{"formula": "an O vacancy near the interface of amorphous Al2O3 on amorphous InGaZnO4", "case": "1.4 Å into the amorphous Al2O3 from interface 2, total charge +1, reaction: H in the O vacancy → the vacancy + H on a nearby anion", "xc": "r²SCAN + transition-state theory with a kT/h prefactor", "remark": "one path at one site in one model; the products have a lower arrangement; not checked against measurements", "base-10 logarithm of the reverse rate constant (s⁻¹) including zero-point energy at 125 °C": 0.9, "base-10 logarithm of the reverse rate constant (s⁻¹) including zero-point energy at 400 °C": 6.0}
{"formula": "decomposition of surface-bound SiCl2 to surface-bound SiCl and chlorine adatom on Rh(111)", "xc": "harmonic transition-state theory on RPBE//rev-vdW-DF2", "log10 k_fwd (s⁻¹) at 200 °C": 11.2, "log10 k_fwd (s⁻¹) at 300 °C": 11.5, "log10 k_fwd (s⁻¹) at 400 °C": 11.7, "base-10 logarithm of the per-site reverse rate constant in s⁻¹ at 300 °C and unit coverages": 8.0, "log10 of the reactive uptake coefficient per gas-surface collision at T = 300 °C": 0.0}
{"formula": "CH2N* → HCN* + H* on the Al-terminated Al3Ti(110) surface", "xc": "harmonic transition-state theory on r²SCAN+rVV10//rev-vdW-DF2", "remark": "the same calculation in rev-vdW-DF2 missed its lab check on barriers", "log10 k_fwd (s⁻¹) at 200 °C": 1.0, "log10 k_fwd (s⁻¹) at 300 °C": 3.1, "log10 k_fwd (s⁻¹) at 400 °C": 4.5, "base-10 logarithm of the per-site reverse rate constant in s⁻¹ at 300 °C and unit coverages": 8.5}
{"formula": "Cu", "sg": "Fm-3m", "case": "substitutional-interstitial F-N pair (F on the Cu site), supercell size: 108 sites", "xc": "DFT (r2SCAN)", "remark": "not checked against measurements; only an order of magnitude, with no vibrational entropy", "log₁₀ K_eq for the pairing reaction X + Y ⇌ XY at 100 °C (dilute limit, concentrations normalized per host atom)": 4.5, "log₁₀ K_eq for the pairing reaction X + Y ⇌ XY at 400 °C (dilute limit, concentrations normalized per host atom)": 2.7}
{"formula": "the gas-phase reaction SiCl(CH3)3 + SiH3OH → Si(CH3)3(OSiH3) + HCl", "case": "second reactant: a molecular model of a lone silanol, in its smallest model; surface modeled: silica", "xc": "transition-state theory with Eckart tunneling on ωB97M-V//ωB97X-D3(BJ)", "remark": "not checked against measurements", "log10 of the fraction of collisions leading to reaction at 100 °C (high-pressure limit)": -20.2, "log10 of the fraction of collisions leading to reaction at 200 °C (high-pressure limit)": -17.2, "log10 of the fraction of collisions leading to reaction at 300 °C (high-pressure limit)": -15.2, "log10 of the fraction of collisions leading to reaction at 400 °C (high-pressure limit)": -13.7}
{"formula": "CH2CH on Mo(111)", "xc": "rev-vdW-DF2", "remark": "this method missed its lab check", "ΔE_form (ref. CH4(g) and H2(g)) [eV]": 1.28}
{"formula": "isolated Mo adatom on W(110) whose top layer contains Ge at a fraction of 1/4", "xc": "DFT (PBEsol)", "remark": "the same calculation in r2SCAN+rVV10 missed its lab check on metal adatoms; the adatom is metastable, as it's lower once it enters or rearranges the surface; the added element's arrangement is assumed", "energy change on adsorbing an isolated atom on the surface (negative if bound) [eV]": -5.406}
{"formula": "Ir(CH3C(O)CC(CH3)O)(C2H4)2* → Ir(C2H4)2* + CH3C(O)CC(CH3)O* on Ir(111)", "xc": "harmonic transition-state theory on RPBE//rev-vdW-DF2", "remark": "no saddle, as the path falls straight to the products", "log10 k_fwd (s⁻¹) at 200 °C": 12.9, "log10 k_fwd (s⁻¹) at 300 °C": 12.8, "log10 k_fwd (s⁻¹) at 400 °C": 12.7, "base-10 logarithm of the per-site reverse rate constant in s⁻¹ at 300 °C and unit coverages": 4.9}